crystal & space group & case & functional & remark & substitution energy [eV] \\
\hline
MoCu & P4/mmm & V substituting for Mo, 1 in 16 & r²SCAN+rVV10 & - & -0.3 \\
Sr$_{2}$Mg$_{3}$Ag$_{2}$ & C2/m, #12 & Mg-site Zn (next to 4 Ag and 2 Mg), sublattice concentration 1/12 & MS0 & doubtful: it includes the strain energy of another functional's geometry & 0.1 \\
Ag2HgSiS2Se2 & Fmm2 & As substituting for S, 1 in 8 & r2SCAN & - & 1.4 \\
famatinite-type Cu$_{3}$SbSe$_{4}$ & - & Sb-site Ru, sublattice concentration 1/4 & PET-MAD-S 1.6 (machine-learned potential) & - & 0.3 \\